First-principles data

With PBEsol on HSE06 geometries, we obtain for B at the Ga position next to interstitial N in wurtzite gallium nitride (space group P6$_3$mc, No. 186) (charge +1, spin 1, about Cs symmetry, nucleus: N with 1 N at 1.27 Å, 1 B at 1.61 Å and 1 Ga at 2.12 Å, part of the defect and with the most spin) an isotropic ¹⁴N hyperfine coupling a of 11.4 MHz, an axial ¹⁴N hyperfine coupling b (A∥ = a + 2b) of 11.7 MHz, a quadrupole coupling eQVzz/h of ¹⁴N of 0.87 MHz and a net spin on the atom (in its Voronoi cell) of 0.755 electrons.

With HSE, we obtain for Si at the Hf position next to Cu at an interstitial site in monoclinic hafnia (in its lowest form at each charge) (remark: not checked against measurements) a transition level above valence band (+2/+1) of 2.58 eV, a pressure coefficient of the transition level's height above the valence band (+2/+1) of -7 meV/GPa and a pressure coefficient of the transition level's depth below the conduction band (+2/+1) of 7 meV/GPa.

With r2SCAN+rVV10, we obtain for antipolar orthorhombic (Pbca) ZrO2 with Al on 12.5% of the cation sites and Nb on 12.5% of the cation sites (stress-free, one quasi-random Zr24Al4Nb4O64 cell) a mean Bader charge of Al of 2.60 e, a mean Bader charge of Zr of 2.69 e, a mean Bader charge of Nb of 2.87 e and a mean Bader charge of O of -1.35 e.

With PBE0-D3(BJ)/SMD//B3LYP-D4, we obtain for the aqueous cleavage of the Ti-O bond of Ti(OH)2F-OTi(OH)3 (a cluster model of TiO2) by HF (3 further explicit waters, etchant at 1 mol/L, a path on which the metal first binds the new group) (remark: this method missed its lab check; includes the metal's uptake of water; the metal may hold too few waters; forms with a further bridge, which can be much lower, were left out) a Gibbs energy of the product complex relative to the separated reactants (25 °C) of -4.7 kJ/mol.

With harmonic transition-state theory on RPBE//rev-vdW-DF2, we obtain for the reaction TiBr4* + Si* → TiBr3* + SiBr* on Si-terminated C49-TiSi2(021) (axes a < c < b) (remark: the surface itself rearranges; the path may rise further; only an estimate, as no saddle converged) a log10 of the backward rate constant in s⁻¹ (300 °C, per site at unit coverages) of 6.0.

Calculations on atomic H adsorbed on TiN(111), with a full layer of NH in the places of the next N (coverage 1.08 per nm²) with r2SCAN+rVV10 (remark: an idealized termination) yield a shortest bond from adsorbate H to surface N of 1.02 Å.

Calculations on Ni at the Ga position in beta-gallium(III) oxide (on the 4i site with 6 O neighbours at a mean 2.00 Å) with r2SCAN with HSE06 band edges (remark: such peaks were too low in GaN; this method missed its lab check on levels) yield an emission peak if radiative (hole capture at charge -1) of 1.41 eV.

Calculations on a Si atom (bonded to 3 N at 1.63 to 1.85 Å and 1 O at 1.69 Å; 1.6 Å from the defect's centre; 4.0 Å into the amorphous Si2N2O from the interface) at an N dangling bond (backed by two Si) (charge -1; 4.5 Å into the amorphous Si2N2O from the interface) in a stack of Si2N2O on Si(001) with HSE (remark: one small model of the interface) yield an intrinsic-atomic-orbital (IAO) charge of Si (ground state) of 1.52 e.

With transition-state theory on r2SCAN+rVV10, we obtain for the reaction Si-N + H2 → Si-H + H-N of one molecule with one Si-N bond in Si$_3$N$_4$ in the amorphous state (at one 1.74 Å bond picked as typical, with the attacked Si bonded to 4 N, and the leaving N to 3 Si at angles of 109° and 130° to the bond) (remark: not checked against measurements; a learned potential made the glass; the attacked bond doesn't fully break; no tunnelling or back reaction) a log10 of the prefactor in s⁻¹ (including the zero-point term, 25 °C) of 13.3, a log10 of the rate constant in s⁻¹ (once the molecule is beside the bond, 400 °C) of 1.6, a log10 of the rate per bond in s⁻¹ (in equilibrium with the gas at 1 bar, 400 °C) of -10.4, a log10 of the prefactor in s⁻¹ (including the zero-point term, 400 °C) of 12.8, a log10 of the rate constant in s⁻¹ (once the molecule is beside the bond, 900 °C) of 6.1 and a log10 of the rate per bond in s⁻¹ (in equilibrium with the gas at 1 bar, 900 °C) of -3.2.

Calculations on an O atom (bonded to 3 In and 1 Zn at 2.08 to 2.34 Å) in amorphous indium zinc oxide with an atomic In:Zn ratio of 2:1 (defect-free, quenched sample 2) with r2SCAN with semicore states (remark: such values missed their lab check; a learned potential made the glass) yield a quadrupole coupling C_Q of ¹⁷O of 2.77 MHz.

With ωB97M-V/SMD//B3LYP-D4 with no outer waters, we obtain for [Pt(OH)$_2$(H$_2$O)$_4$]2+ in water (octahedral, singlet) a HOMO energy of -10.974 eV, a LUMO energy (may be a diffuse state) of -1.041 eV, a continuum solvation energy of -996.5 kJ/mol and a dipole moment (about the center of mass) of 1.99 D.

With r2SCAN+rVV10, we obtain for rock salt GaN with Zn on 4.17% of the cation sites and Ta on 2.08% of the cation sites (stress-free, one quasi-random Ga45Zn2TaN48 cell) an effective coordination number of Ga of 5.9, a mean bond length of Ga of 2.106 Å, an effective coordination number of Ta of 6.0, a mean bond length of Ta of 2.091 Å, an effective coordination number of Zn of 6.0 and a mean bond length of Zn of 2.191 Å.

Calculations on P on N's site in Ta3N5 (space group Cmcm) (on the 8f site with 4 Ta neighbours at a mean 2.12 Å) with HSE yield a transition level above valence band (+4/0) of 1.82 eV and a transition level below conduction band (+4/0) of 0.45 eV.

Calculations on the reaction [C2H3O2]* + Hf(OiPr)4 → OiPr* + [C2H3O2]Hf(OiPr)3 (Hf(OiPr)4 = tetraisopropoxohafnium) at a full inhibitor layer of acetic acid (bound by AcOH + OH* → C2H3O2* + H2O; 3.4 per nm²), less one molecule per cell, on a-SiO$_2$ with a surface OH coverage of 4.1 per nm² (1.45 nm² cell) with rev-vdW-DF2//r2SCAN+rVV10 (remark: not checked against measurements; an unconfirmed saddle; one patch of a glass that a learned potential made; the slab has a lower form) yield a transition-state energy (relative to the separated reactants) of -0.66 eV and an activation barrier (from the adsorbed state) of 0.78 eV.

With PBE0-D3(BJ)//ωB97X-D3(BJ), we obtain for the gas-phase electron-impact dissociative ionization e + FeF(CO) → Fe(CO)⁺ + F + 2e (remark: not checked against measurements) a thermochemical threshold energy at 0 K of 12.28 eV.

Calculations on antipolar Pbca-HfO$_2$ with 3.12% of the host cations replaced by tin (stress-free, one quasi-random Hf31SnO64 cell) with r2SCAN+rVV10 (remark: not checked against measurements) yield a shortest edge of the pseudocubic cell of 4.991 Å, a middle edge of the pseudocubic cell of 5.048 Å and a longest edge of the pseudocubic cell of 5.218 Å.